LaNiO6I in P312; HISS; compression modulus 142 GPa